Computed values

According to HSE06, AcMg3P3 (P63/mmc) has a calculated E_g of 1.47 eV.